Calculations on an isolated pair of neutral N and K atoms (lowest electronic state found, head-on collision, by centre-of-mass energy) with scalar-relativistic ωB97M-V (remark: not checked against measurements) yield a distance of closest approach (at 1 eV) of 1.735 Å, a distance of closest approach (at 3 eV) of 1.492 Å, a distance of closest approach (at 10 eV) of 1.180 Å, a distance of closest approach (at 30 eV) of 0.958 Å, a distance of closest approach (at 100 eV) of 0.741 Å and a distance of closest approach (at 300 eV) of 0.541 Å. Calculations on the isolated neutral As–In diatomic system (lowest-energy electronic solution found, head-on encounter, energy as E$_{CM}$) with scalar-relativistic Hartree-Fock (remark: not checked against measurements) yield a distance of closest approach (at 1000 eV) of 0.651 Å and a distance of closest approach (at 3000 eV) of 0.4646 Å. With scalar-relativistic Hartree-Fock, we obtain for the isolated neutral Si–Pb diatomic system (lowest-energy electronic solution found, head-on encounter, energy as E$_{CM}$) (remark: not checked against measurements) a distance of closest approach (at 300 eV) of 0.838 Å, a distance of closest approach (at 1000 eV) of 0.593 Å and a distance of closest approach (at 3000 eV) of 0.4117 Å. With scalar-relativistic ωB97M-V, we obtain for the isolated neutral Ti–Pb diatomic system (lowest-energy electronic solution found, head-on encounter, energy as E$_{CM}$) (remark: not checked against measurements; lacks spin-orbit coupling, which matters here) a distance of closest approach (at 1 eV) of 2.151 Å, a distance of closest approach (at 3 eV) of 2.001 Å, a distance of closest approach (at 10 eV) of 1.739 Å, a distance of closest approach (at 30 eV) of 1.471 Å and a distance of closest approach (at 100 eV) of 1.163 Å. With scalar-relativistic Hartree-Fock, we obtain for the isolated neutral H–Ti diatomic system (lowest-energy electronic solution found, head-on encounter, energy as E$_{CM}$) (remark: not checked against measurements) a distance of closest approach (at 1000 eV) of 0.1414 Å and a distance of closest approach (at 3000 eV) of 0.0678 Å. With scalar-relativistic PBE0, we obtain for the isolated neutral V–Os diatomic system (lowest-energy electronic solution found, head-on encounter, energy as E$_{CM}$) (remark: not checked against measurements) a distance of closest approach (at 300 eV) of 0.841 Å, a distance of closest approach (at 1000 eV) of 0.632 Å and a distance of closest approach (at 3000 eV) of 0.4542 Å. Calculations on the isolated neutral Ti–Mo diatomic system (lowest-energy electronic solution found, head-on encounter, energy as E$_{CM}$) with scalar-relativistic Hartree-Fock (remark: not checked against measurements) yield a distance of closest approach (at 10 eV) of 1.560 Å, a distance of closest approach (at 30 eV) of 1.285 Å, a distance of closest approach (at 100 eV) of 1.021 Å, a distance of closest approach (at 300 eV) of 0.805 Å, a distance of closest approach (at 1000 eV) of 0.581 Å and a distance of closest approach (at 3000 eV) of 0.3995 Å. Calculations on the isolated neutral Rh–Bi diatomic system (lowest-energy electronic solution found, head-on encounter, energy as E$_{CM}$) with scalar-relativistic r2SCAN (remark: not checked against measurements; lacks spin-orbit coupling, which matters here) yield a distance of closest approach (at 1 eV) of 1.985 Å, a distance of closest approach (at 3 eV) of 1.900 Å, a distance of closest approach (at 10 eV) of 1.740 Å, a distance of closest approach (at 30 eV) of 1.537 Å and a distance of closest approach (at 100 eV) of 1.269 Å.